DFT results

With DFT (LDA), we obtain for Na2ScSbTe4 (space group P2/m, no. 10) an E_f of -0.8 eV per atom.
When ZnP2 (phase not stated) is measured, the formation enthalpy is -24.3 kcal/mol, or -0.351 eV/atom (298 K). With BEEF-vdW, we obtain for ZnP2 (space group P63/mmc, no. 194) an E_f of 0.2 eV per atom.
Calculations on MgZn2S2Se (space group P3m1, no. 156) with DFT-HSE06 (remark: doubtful: it includes the strain energy of another functional's geometry) yield an E_f of -1.1 eV per atom.
Calculations on NbNiAs (space group P-62m) with MS2 (remark: doubtful: it includes the strain energy of another functional's geometry) yield an E_f of -0.6 eV per atom.
Calculations on InAl4As4Sb (space group Imm2, no. 44) with PET-MAD-S 1.6+D3(BJ) (machine-learned potential) yield an E_f of -0.5 eV per atom.
With PET-OMat-S (machine-learned potential), we obtain for Ga5AlN2Sb4 (space group P3m1, no. 156) an E_f of 0.2 eV per atom.
With optB88-vdW, we obtain for Ca2Pt3Sn (space group R-3m, no. 166) (remark: doubtful: it includes the strain energy of another functional's geometry) an E_f of -1.0 eV per atom.
Calculations on In2Bi2Se5 (space group P-3m1, no. 164) with rVV10 yield an E_f of -0.4 eV per atom.
With optB88-vdW, we obtain for Ag3NbS2Se2 (space group Cmm2) (remark: doubtful: it includes the strain energy of another functional's geometry) an E_f of -0.5 eV per atom.
With PET-OMat-S+D3(BJ) (machine-learned potential), we obtain for Na4H4TeSSe2 (space group Cm) an E_f of -0.6 eV per atom.
With DFT-HSE06, we obtain for Hf3Sn (space group Pm-3m, no. 221) an E_f of -0.3 eV per atom.
With DFT-PBEsol, we obtain for TaAuCu (space group P-6m2, no. 187) an E_f of -0.1 eV per atom.
Calculations on In2Al5As5P2 (space group R3m, no. 160) with PET-MAD-S 1.6 (machine-learned potential) yield an E_f of -0.5 eV per atom.
With DFT-PBEsol, we obtain for Na2AgTlCl6 (space group R3) an E_f of -1.1 eV per atom.
Calculations on ordered Mg0.5Cd0.5Te (space group Amm2, no. 38) with DFT-PBEsol yield an E_f of -0.5 eV per atom.
Calculations on ZrTiPtS6 (space group P3m1, no. 156) with r2SCAN+D3(BJ) yield an E_f of -1.3 eV per atom.